First-principles data

## gas-phase formation of CH3Si(CH3)2SiH3 and SiH4 from SiH(CH3)3 and Si2H6 by silylation
transition-state theory with Eckart tunneling on CCSD(T)//ωB97X-D3(BJ) results
remark: not checked against measurements
log10 of the high-pressure-limit rate constant (cm³ molecule⁻¹ s⁻¹) at 100 °C: -53.7
log10 of the high-pressure-limit rate constant (cm³ molecule⁻¹ s⁻¹) at 200 °C: -45.4
log10 of the high-pressure-limit rate constant (cm³ molecule⁻¹ s⁻¹) at 300 °C: -40.0
log10 of the high-pressure-limit rate constant (cm³ molecule⁻¹ s⁻¹) at 400 °C: -36.2

## gas-phase reaction SiCl(CH3)3 + Si(OH)(CH3)(OSiH3)2 → Si(CH3)(OSiH3)2(OSi(CH3)3) + HCl, second reactant: a molecular model of a silanol beside a methyl; surface modeled: a low-k organosilicate
transition-state theory with Eckart tunneling on ωB97M-V//ωB97X-D3(BJ) results
remark: not checked against measurements
log10 of the high-pressure-limit rate constant (cm³ molecule⁻¹ s⁻¹) at 100 °C: -30.5
log10 of the high-pressure-limit rate constant (cm³ molecule⁻¹ s⁻¹) at 200 °C: -27.6
log10 of the high-pressure-limit rate constant (cm³ molecule⁻¹ s⁻¹) at 300 °C: -25.7
log10 of the high-pressure-limit rate constant (cm³ molecule⁻¹ s⁻¹) at 400 °C: -24.4

## the gas-phase ligand exchange WCl5 + SiH(CH3)3 → WHCl4 + SiCl(CH3)3
transition-state theory with Eckart tunneling on PW6B95-D3(BJ)//ωB97X-D3(BJ) results
remark: not checked against measurements; strong spin-orbit coupling is left out
log10 of the high-pressure-limit rate constant (cm³ molecule⁻¹ s⁻¹) at 100 °C: -18.0
log10 of the high-pressure-limit rate constant (cm³ molecule⁻¹ s⁻¹) at 200 °C: -17.3
log10 of the high-pressure-limit rate constant (cm³ molecule⁻¹ s⁻¹) at 300 °C: -16.9
log10 of the high-pressure-limit rate constant (cm³ molecule⁻¹ s⁻¹) at 400 °C: -16.5

## gas-phase silylation WH2Cp2 + SiH4 → WH(SiH3)Cp2 + H2
transition-state theory with Eckart tunneling on PW6B95-D3(BJ)//ωB97X-D3(BJ) results
remark: not checked against measurements
log10 of the high-pressure-limit rate constant (cm³ molecule⁻¹ s⁻¹) at 100 °C: -40.6
log10 of the high-pressure-limit rate constant (cm³ molecule⁻¹ s⁻¹) at 200 °C: -35.0
log10 of the high-pressure-limit rate constant (cm³ molecule⁻¹ s⁻¹) at 300 °C: -31.3
log10 of the high-pressure-limit rate constant (cm³ molecule⁻¹ s⁻¹) at 400 °C: -28.6

## gas-phase reaction MoO2Br2 + Si(OCH3)(OSiH3)3 → MoO(OSi(OSiH3)3)(CH3O)Br2, second reactant: a molecular model of a methoxy group; surface modeled: silica
transition-state theory with Eckart tunneling on r²SCAN-D4//ωB97X-D3(BJ) results
remark: not checked against measurements; part of the path wasn't followed, so the barrier may be higher
log10 of the high-pressure-limit rate constant (cm³ molecule⁻¹ s⁻¹) at 100 °C: -22.9
log10 of the high-pressure-limit rate constant (cm³ molecule⁻¹ s⁻¹) at 200 °C: -21.8
log10 of the high-pressure-limit rate constant (cm³ molecule⁻¹ s⁻¹) at 300 °C: -21.1
log10 of the high-pressure-limit rate constant (cm³ molecule⁻¹ s⁻¹) at 400 °C: -20.5

## gas-phase abstraction from InCl3 by atomic hydrogen to form InCl2 and HCl
transition-state theory with Eckart tunneling on PW6B95-D3(BJ)//ωB97X-D3(BJ) results
remark: overstated, as the saddle lies below the reactants
log10 of the high-pressure-limit rate constant (cm³ molecule⁻¹ s⁻¹) at 100 °C: -10.0
log10 of the high-pressure-limit rate constant (cm³ molecule⁻¹ s⁻¹) at 200 °C: -10.0
log10 of the high-pressure-limit rate constant (cm³ molecule⁻¹ s⁻¹) at 300 °C: -10.0
log10 of the high-pressure-limit rate constant (cm³ molecule⁻¹ s⁻¹) at 400 °C: -10.0

## gas-phase reaction Hf(CH3O)(MeCp)2(CH3) + cyclo[OSiH2OSiH2] → Hf(OSiH2OSiH2CH3)(CH3O)(MeCp)2, second reactant: a molecular model of a siloxane ring of two Si; surface modeled: silica
transition-state theory with Eckart tunneling on PW6B95-D3(BJ)//ωB97X-D3(BJ) results
remark: not checked against measurements
log10 of the high-pressure-limit rate constant (cm³ molecule⁻¹ s⁻¹) at 100 °C: -18.6
log10 of the high-pressure-limit rate constant (cm³ molecule⁻¹ s⁻¹) at 200 °C: -18.0
log10 of the high-pressure-limit rate constant (cm³ molecule⁻¹ s⁻¹) at 300 °C: -17.6
log10 of the high-pressure-limit rate constant (cm³ molecule⁻¹ s⁻¹) at 400 °C: -17.3

## formation of Mo(BCl2O)Cl5 from MoOCl4 and BCl3 via gas-phase addition
transition-state theory with Eckart tunneling on r²SCAN-D4//ωB97X-D3(BJ) results
remark: not checked against measurements; may be far slower at low pressure
log10 of the high-pressure-limit rate constant (cm³ molecule⁻¹ s⁻¹) at 100 °C: -22.1
log10 of the high-pressure-limit rate constant (cm³ molecule⁻¹ s⁻¹) at 200 °C: -20.6
log10 of the high-pressure-limit rate constant (cm³ molecule⁻¹ s⁻¹) at 300 °C: -19.6
log10 of the high-pressure-limit rate constant (cm³ molecule⁻¹ s⁻¹) at 400 °C: -18.9

## gas-phase silylation Ir(Me-amd)(CO)2 + SiH4 → Ir(SiH3)(CO)2 + HMe-amd, HMe-amd: N,N'-dimethylacetamidine, Me-amd: N,N'-dimethylacetamidinate
transition-state theory with Eckart tunneling on PW6B95-D3(BJ)//ωB97X-D3(BJ) results
remark: not checked against measurements
log10 of the high-pressure-limit rate constant (cm³ molecule⁻¹ s⁻¹) at 100 °C: -22.8
log10 of the high-pressure-limit rate constant (cm³ molecule⁻¹ s⁻¹) at 200 °C: -20.8
log10 of the high-pressure-limit rate constant (cm³ molecule⁻¹ s⁻¹) at 300 °C: -19.5
log10 of the high-pressure-limit rate constant (cm³ molecule⁻¹ s⁻¹) at 400 °C: -18.5

## Ru(dmbd)(CO)2(g) + CH4(g) → RuH(dmbd)(CH3)(CO)2(g) (oxidative addition), dmbd: 2,3-dimethylbutadiene
transition-state theory with Eckart tunneling on ωB97M-V//ωB97X-D3(BJ) results
remark: this method missed its lab check on rates; may be far slower at low pressure
log10 of the high-pressure-limit rate constant (cm³ molecule⁻¹ s⁻¹) at 100 °C: -21.3
log10 of the high-pressure-limit rate constant (cm³ molecule⁻¹ s⁻¹) at 200 °C: -19.6
log10 of the high-pressure-limit rate constant (cm³ molecule⁻¹ s⁻¹) at 300 °C: -18.5
log10 of the high-pressure-limit rate constant (cm³ molecule⁻¹ s⁻¹) at 400 °C: -17.7

## gas-phase conversion of WCl6 to W(NH2NH)Cl5 via protonolysis by N2H4 with release of HCl
transition-state theory with Eckart tunneling on CCSD(T)//ωB97X-D3(BJ) results
remark: the same calculation in ωB97M-V missed its lab check on rates; its basis overbinds saddles with such heavy atoms, so the barrier is probably too low
log10 of the high-pressure-limit rate constant (cm³ molecule⁻¹ s⁻¹) at 100 °C: -20.4
log10 of the high-pressure-limit rate constant (cm³ molecule⁻¹ s⁻¹) at 200 °C: -19.0
log10 of the high-pressure-limit rate constant (cm³ molecule⁻¹ s⁻¹) at 300 °C: -18.0
log10 of the high-pressure-limit rate constant (cm³ molecule⁻¹ s⁻¹) at 400 °C: -17.3

## gas-phase reaction Si(CH3)3(OCH3) + Si(NH2)(OSiH3)3 → Si(CH3)3(NHSi(OSiH3)3) + CH3OH, second reactant: a molecular model of an amino group on oxide; surface modeled: silicon oxynitride
transition-state theory with Eckart tunneling on PW6B95-D3(BJ)//ωB97X-D3(BJ) results
remark: not checked against measurements
log10 of the high-pressure-limit rate constant (cm³ molecule⁻¹ s⁻¹) at 100 °C: -37.2
log10 of the high-pressure-limit rate constant (cm³ molecule⁻¹ s⁻¹) at 200 °C: -33.3
log10 of the high-pressure-limit rate constant (cm³ molecule⁻¹ s⁻¹) at 300 °C: -30.7
log10 of the high-pressure-limit rate constant (cm³ molecule⁻¹ s⁻¹) at 400 °C: -28.8